First-principles data

Compound & Space group & System & Functional & Result \\
\hline
3R graphite (carbon) & - & applied [1-100]–[11-20] shear of +3.38% & r2SCAN+rVV10 & mean distance to the nearest neighbour 1.403 Å; shortest distance from C to its first shell of neighbours 1.403 Å; longest distance from C to its first shell of neighbours 1.433 Å \\
trigonal Cd2 S2 Sn1 Te1 & P3m1 & in the unit cell of Cd2ZnS2Te & r2SCAN meta-GGA & mean distance to the nearest neighbour 2.515 Å; mean distance from the Sn site to its 4 nearest neighbours 2.712 Å \\
rhombohedral Na1 Sb1 Se2 & R-3m & in the unit cell of NaGdSe2 & GGA-PBEsol & mean distance to the nearest neighbour 2.910 Å; mean distance from the Sb site to its 6 nearest neighbours 2.878 Å \\
chalcostibite copper antimony disulphide & Pnma & +3.6% strain along [100], no Poisson relaxation & HSE06 hybrid DFT & mean distance to the nearest neighbour 2.369 Å; shortest distance from S to its first shell of neighbours 2.347 Å; longest distance from S to its first shell of neighbours 2.431 Å \\
triclinic Mo8NbW intermetallic & P-1 & in the unit cell of Mo8CrW & r2SCAN meta-GGA & mean distance to the nearest neighbour 2.692 Å; mean distance from the Nb site to its 8 nearest neighbours 2.719 Å \\
MgZn5S3Se3 & P3m1 & on the lattice of CdZn5S3Se3 & r2SCAN meta-GGA & mean distance to the nearest neighbour 2.402 Å; mean distance from the Mg site to its 4 nearest neighbours 2.448 Å \\
rhombohedral PtS2 (platinum disulphide) & R-3m & -3.6% biaxial strain parallel to (0001), zero out-of-plane strain & rev-vdW-DF2 & mean distance to the nearest neighbour 2.371 Å; shortest distance from Pt to its first shell of neighbours 2.366 Å; longest distance from Pt to its first shell of neighbours 2.381 Å \\
hexagonal ZrS2 (zirconium disulphide) & P63mc & +3% strain along [11-20], no Poisson relaxation & HSE06+D3 & mean distance to the nearest neighbour 2.552 Å; shortest distance from Zr to its first shell of neighbours 2.552 Å; longest distance from Zr to its first shell of neighbours 2.576 Å \\
MgCdSTe & R3m & +2% biaxial strain in the (0001) plane, other dimensions held & r2SCAN meta-GGA & mean distance to the nearest neighbour 2.636 Å; shortest distance from S to its first shell of neighbours 2.573 Å; longest distance from S to its first shell of neighbours 2.607 Å \\
AuPd2 & I4/mmm & - & r2SCAN meta-GGA & mean distance to the nearest neighbour 2.783 Å; lattice constant a 2.808 Å; lattice constant c 12.05 Å; mean distance from the Au site to its 12 nearest neighbours 2.837 Å \\
rhombohedral Al4 As5 B1 & R3m & in the unit cell of Al4BP5 & r2SCAN meta-GGA & mean distance to the nearest neighbour 2.261 Å; mean distance from the As site to its first shell of neighbours 2.303 Å \\
hexagonal ordered Ba0.5Ca0.5Se & P63/mmc & in the unit cell of BaCaS2 & r2SCAN meta-GGA & mean distance to the nearest neighbour 2.965 Å; mean distance from the Se site to its 6 nearest neighbours 3.027 Å \\